Calculated properties

| Crystal | Symmetry | System | Functional | Remark | Result |
|---|---|---|---|---|---|
| HgAgNi8Hf2 | P-4m2, tetragonal | 1 + 1 superlattice | SCAN | - | density of states within about 0.4 eV of the Fermi level 0.674 states/eV per atom |
| Cu2Pt2IrCo | C2/m, monoclinic | 1 + 1 superlattice | BEEF-vdW | - | density of states within about 0.4 eV of the Fermi level 0.991 states/eV per atom; spin polarisation near the Fermi level -42.75 %; largest spin moment on one atom 1.869 μB |
| NiCoW8 | P4/n, tetragonal | 2 + 2 superlattice | optPBE-vdW | - | density of states within about 0.4 eV of the Fermi level 0.937 states/eV per atom; spin polarisation near the Fermi level -5.97 %; largest spin moment on one atom 1.188 μB |
| TiHfCl6 | P-31m, trigonal | - | r2SCAN+D3(BJ) | - | density of states within about 0.4 eV of the Fermi level 0.408 states/eV per atom |
| Zr2Mg | R-3m, rhombohedral | - | LAK | - | density of states within about 0.4 eV of the Fermi level 0.630 states/eV per atom |
| Ni4Ru3Co3Y2 | P6/mmm, hexagonal | 2 + 2 superlattice | GGA-PBEsol | - | density of states within about 0.4 eV of the Fermi level 1.238 states/eV per atom; spin polarisation near the Fermi level -33.30 %; largest spin moment on one atom 1.446 μB |
| β-MoB2 | R-3m | - | LDA | - | density of states within about 0.4 eV of the Fermi level 0.301 states/eV per atom |
| Ni2YGe2 | P4/nmm, tetragonal | - | HSE12s | - | density of states within about 0.4 eV of the Fermi level 0.362 states/eV per atom |
| Ni3Co3Ir2 | Pmm2, orthorhombic | 1 + 1 superlattice | r2SCAN+rVV10 | - | density of states within about 0.4 eV of the Fermi level 0.878 states/eV per atom; spin polarisation near the Fermi level -44.36 %; largest spin moment on one atom 2.053 μB |
| Ru2Si | Pnma | - | MS-PBEl | - | density of states within about 0.4 eV of the Fermi level 0.738 states/eV per atom |
| HfZrCu2Ga2 | P-6m2 | 2 + 2 superlattice | LDA | - | density of states within about 0.4 eV of the Fermi level 0.661 states/eV per atom |
| Nb2Ti | Cmcm, orthorhombic | - | HSE | - | density of states within about 0.4 eV of the Fermi level 1.071 states/eV per atom |
| Mn2FeIr2CoAlGa | P-4m2 | 2 + 2 superlattice | HSE | doubtful: the cell's symmetry or starting geometry may have kept it from a lower structure | density of states within about 0.4 eV of the Fermi level 0.322 states/eV per atom; spin polarisation near the Fermi level -15.38 % |
| Zn4RhCoMn2 | P4/mmm, tetragonal | 1 + 1 superlattice | r²SCAN | - | density of states within about 0.4 eV of the Fermi level 0.419 states/eV per atom; spin polarisation near the Fermi level -34.11 %; largest spin moment on one atom 3.993 μB; orbital moment of the most magnetic element 0.003 μB |
| Ag2AlInSe4 | Pm | 1 + 1 superlattice | LAK | - | density of states within about 0.4 eV of the Fermi level 0.042 states/eV per atom |
| AlTiW2Ta4 | P4/mmm, tetragonal | 2 + 2 superlattice | MS-B86bl | - | density of states within about 0.4 eV of the Fermi level 0.927 states/eV per atom |